DFT results

compound, symmetry, theory, result
LiTlTe2, I-42d, r2SCAN+rVV10, effective mass of holes in the a–b plane 0.68 m0; c-axis hole effective mass 0.70 m0
TlPuBr6, R-3, r2SCAN+rVV10, effective mass of holes in the a–b plane 14 m0; c-axis hole effective mass 11 m0
Rb6AlP3, P21/m, r2SCAN+rVV10, mh* (6° from c*) 1.4 m0; hole effective mass along the b axis 2.4 m0; hole effective mass at 6° from the a axis 2.9 m0
Pb5Bi17O23(PO4)5, Cm, r²SCAN, mh at 8° to [001] 5.0 m0; m* of holes at 8° from the normal to (100) 6.3 m0; hole effective mass along the b axis 31 m0
Cs2HfTe3, Cmcm, r2SCAN+rVV10, c-axis hole effective mass 0.13 m0; hole effective mass along the b axis 4.6 m0; mh* (∥ a) 39 m0
Rb3KNa2Br6, C2/m, r2SCAN+rVV10, mh at 4° to [001] 3.3 m0; hole effective mass along the b axis 4.0 m0; m* of holes at 4° from the normal to (100) 4.6 m0
Li4AlAsO6, C2, r²SCAN, hole effective mass along [101] 1.1 m0; hole effective mass along the b axis 2.4 m0; hole effective mass along [10−1] 4.5 m0
C14H13N3O2, P-1, r2SCAN+rVV10, hole effective mass at 4° from the a axis 9.1 m0; m*h (4° off [1−1−1]) 23 m0